Simulation summary

| compound | space group | case | method | density of states within about 0.2 eV of the Fermi energy [states/eV per atom] |
|---|---|---|---|---|
| TaMoN2 | Cmc21 | using the TaNbN2 cell parameters | WC | 0.462 |